With HSE06+D3(BJ), we obtain for ordered ScOI0.25Br0.75 (space group Cm) (remark: doubtful: the cell and its end members may not have kept one structure) a ΔE_mix vs. C2/m ScOI and C2/m ScOBr of 10.42 meV/atom.

With rVV10, we obtain for ordered ScOI0.5Br0.5 (space group C2/m) (remark: doubtful: the cell and its end members may not have kept one structure) a ΔE_mix vs. C2/m ScOI and C2/m ScOBr of 13.04 meV/atom.